hexagonal close-packed Zn
functional: r²SCAN + Boltzmann transport with electron-phonon scattering
phonon-limited resistivity at 295 K (along a): 6.59 μΩ cm
phonon-limited resistivity at 295 K (along c): 8.41 μΩ cm
phonon-limited resistivity at 295 K (from the conductivity's mean over directions): 7.10 μΩ cm
electron mean free path at 295 K, as ρλ over the phonon-limited resistivity: 13.7 nm

Hg2Cd (I4/mmm, no. 139)
functional: PBEsol + Boltzmann transport with electron-phonon scattering
remark: the same calculation in r2SCAN missed its lab check; the lattice has imaginary phonons at 295 K in one or more functionals; the phonons aren't converged
phonon-limited resistivity at 295 K (along a): 18.5 μΩ cm
phonon-limited resistivity at 295 K (along c): 14.1 μΩ cm
phonon-limited resistivity at 295 K (from the conductivity's mean over directions): 16.8 μΩ cm
electron mean free path at 295 K, as ρλ over the phonon-limited resistivity: 6.52 nm

CrB-type NbB (Cmcm)
functional: RPBE + Boltzmann transport
remark: the same calculation in r2SCAN missed its lab check
phonon-limited resistivity at 295 K (along a): 13.1 μΩ cm
phonon-limited resistivity at 295 K (along b): 9.15 μΩ cm
phonon-limited resistivity at 295 K (along c): 8.56 μΩ cm
phonon-limited resistivity at 295 K (averaged over directions): 9.91 μΩ cm

D022 Al3Hf, D022 structure
functional: r²SCAN + SOC + Boltzmann transport
remark: the same calculation in r2SCAN missed its lab check
phonon-limited resistivity at 295 K (along a): 9.21 μΩ cm
phonon-limited resistivity at 295 K (along c): 10.0 μΩ cm
phonon-limited resistivity at 295 K (averaged over directions): 9.46 μΩ cm

C49 ZrSi2
functional: RPBE + Boltzmann transport
remark: the same calculation in r2SCAN missed its lab check
phonon-limited resistivity at 295 K (along a): 15.4 μΩ cm
phonon-limited resistivity at 295 K (along b): 37.3 μΩ cm
phonon-limited resistivity at 295 K (along c): 13.0 μΩ cm
phonon-limited resistivity at 295 K (averaged over directions): 17.8 μΩ cm

CrB-type YSi
functional: RPBE + Boltzmann transport
remark: the same calculation in r2SCAN missed its lab check
phonon-limited resistivity at 295 K (along a): 73.5 μΩ cm
phonon-limited resistivity at 295 K (along b): 38.8 μΩ cm
phonon-limited resistivity at 295 K (along c): 12.1 μΩ cm
phonon-limited resistivity at 295 K (averaged over directions): 24.7 μΩ cm

Heusler ScPd2In
functional: r²SCAN + Boltzmann transport with electron-phonon scattering
remark: this method missed its lab check; the lattice has imaginary phonons at 295 K in one or more functionals
phonon-limited resistivity at 295 K: 17.4 μΩ cm
electron mean free path at 295 K, as ρλ over the phonon-limited resistivity: 5.72 nm

L12 ZrIr3 (Pm-3m)
functional: r²SCAN + Boltzmann transport with electron-phonon scattering
remark: this method missed its lab check
phonon-limited resistivity at 295 K: 9.13 μΩ cm
electron mean free path at 295 K, as ρλ over the phonon-limited resistivity: 9.20 nm

PdAl (P2_13, no. 198)
functional: RPBE + Boltzmann transport
remark: the same calculation in r2SCAN missed its lab check
phonon-limited resistivity at 295 K: 13.8 μΩ cm
phonon-limited resistivity at 373 K: 17.9 μΩ cm
phonon-limited resistivity at 673 K: 32.6 μΩ cm

CaTl3 (Pm-3m)
functional: r²SCAN + Boltzmann transport with electron-phonon scattering
remark: this method missed its lab check
phonon-limited resistivity at 295 K: 18.0 μΩ cm
electron mean free path at 295 K, as ρλ over the phonon-limited resistivity: 5.62 nm

face-centered cubic Rh
functional: r²SCAN + SOC + Boltzmann transport
phonon-limited resistivity at 295 K: 4.78 μΩ cm
phonon-limited resistivity at 373 K: 6.21 μΩ cm
phonon-limited resistivity at 673 K: 11.6 μΩ cm

Al5W (P6322)
functional: RPBE + Boltzmann transport
remark: the same calculation in r2SCAN missed its lab check
phonon-limited resistivity at 295 K (along a): 10.8 μΩ cm
phonon-limited resistivity at 295 K (along c): 16.7 μΩ cm
phonon-limited resistivity at 295 K (averaged over directions): 12.2 μΩ cm

CsCl-type YTl (Pm-3m, no. 221)
functional: RPBE + Boltzmann transport with electron-phonon scattering
remark: the same calculation in r2SCAN missed its lab check
phonon-limited resistivity at 295 K: 34.2 μΩ cm
electron mean free path at 295 K, as ρλ over the phonon-limited resistivity: 5.21 nm

Hf2Si (I4/mcm)
functional: r²SCAN + Boltzmann transport
remark: this method missed its lab check
phonon-limited resistivity at 295 K (along a): 33.2 μΩ cm
phonon-limited resistivity at 295 K (along c): 13.5 μΩ cm
phonon-limited resistivity at 295 K (averaged over directions): 22.4 μΩ cm

LiPt (P-6m2, no. 187)
functional: PBEsol + Boltzmann transport
remark: the same calculation in r2SCAN missed its lab check
phonon-limited resistivity at 295 K (along a): 3.45 μΩ cm
phonon-limited resistivity at 295 K (along c): 11.0 μΩ cm
phonon-limited resistivity at 295 K (averaged over directions): 4.48 μΩ cm

LuOs2Si2 (I4/mmm)
functional: r²SCAN + Boltzmann transport
remark: this method missed its lab check
phonon-limited resistivity at 295 K (along a): 21.5 μΩ cm
phonon-limited resistivity at 295 K (along c): 17.4 μΩ cm
phonon-limited resistivity at 295 K (averaged over directions): 19.9 μΩ cm